Ge₅N₁₈Ti₁₀ [Cm, No. 8] was studied in r²SCAN, where its ρ equals 5.20 g/cm³, its decomposition energy ΔE_d (compound minus competing phases) equals 88 meV/atom, its atomisation energy per atom equals 5.79 eV per atom and its electronic density of states at the Fermi level N(E_F) equals 0.15 per eV per atom.
ordered Zr₀.₂₅Ti₀.₇₅Ru [Im3̄m, No. 229] was studied in r²SCAN, where its ρ equals 8.74 g/cm³, its decomposition energy ΔE_d (compound minus competing phases) equals 43 meV/atom, its atomisation energy per atom equals 6.38 eV per atom and its electronic density of states at the Fermi level N(E_F) equals 0.24 per eV per atom.
NiTc2O8 [P-3] was studied in r2SCAN+U, where its ρ equals 3.69 g/cm³ and its decomposition energy ΔE_d (compound minus competing phases) equals -108 meV/atom.
CrO₃Si [Pnma, No. 62] was studied in r2SCAN+U, where its ρ equals 3.88 g/cm³ and its decomposition energy ΔE_d (compound minus competing phases) equals 110 meV/atom.
HMg₁₅NaTe₃₁Zn₁₆ [Cm, No. 8] was studied in HSEsol, where its ρ equals 4.61 g/cm³.
Ir₇Ta [P4/mmm, No. 123] (spin-unpolarized) was studied in r²SCAN, where its ρ equals 21.81 g/cm³, its atomisation energy per atom equals 7.58 eV per atom and its electronic density of states at the Fermi level N(E_F) equals 0.676 per eV per atom.
In₁₇Mo₂O₃₆RuSb [P1, No. 1] was studied in r²SCAN, where its ρ equals 7.03 g/cm³ and its decomposition energy ΔE_d (compound minus competing phases) equals 46 meV/atom.
Within optB86b-vdW, Cu₂DyLuO₄ [P3̄m1, No. 164] is found to have a ρ of 7.31 g/cm³ and a decomposition energy ΔE_d (compound minus competing phases) of 23 meV/atom.
Hf₄N₃Sn₂ [R3̄m, No. 166] was studied in r²SCAN, where its ρ equals 10.89 g/cm³, its decomposition energy ΔE_d (compound minus competing phases) equals 143 meV/atom, its atomisation energy per atom equals 6.37 eV per atom and its electronic density of states at the Fermi level N(E_F) equals 0.29 per eV per atom.
Within r²SCAN, AsSi₂TeZr₂ [P4mm, No. 99] is found to have a ρ of 6.23 g/cm³, a decomposition energy ΔE_d (compound minus competing phases) of 53 meV/atom, an atomisation energy per atom of 5.14 eV per atom and an electronic density of states at the Fermi level N(E_F) of 0.29 per eV per atom.
Within r2SCAN+rVV10, CuLi₃O₃ [P4₂/mnm, No. 136] is found to have a ρ of 3.25 g/cm³, a decomposition energy ΔE_d (compound minus competing phases) of 302 meV/atom and an atomisation energy per atom of 3.85 eV per atom. In the lab, it shows a density of 3.17 g/cm³ (Li3AuO3 type, powder).
Within r2SCAN+rVV10, HgAsO3I [R-3] is found to have a ρ of 5.62 g/cm³, a decomposition energy ΔE_d (compound minus competing phases) of 49 meV/atom and an atomisation energy per atom of 3.21 eV per atom.